Calculated properties

Q: What does r²SCAN give for Sr2SF2 (P-3m1)?
A: The energy of formation is -3.50 eV per atom.

Task: estimate the HSE06 result for ordered AlSb0.75As0.25 (P-43m).
Answer: computed least direct gap 1.57 eV

Q: What does r²SCAN+rVV10 give for ordered MgSn0.5Ge0.5P2 (I-4)?
A: The bulk modulus is 68 GPa.

Q: What does r²SCAN+rVV10 give for the (011) surface of Y2Ni2Sn (Immm) (no spin)?
A: The work function is 3.06 eV.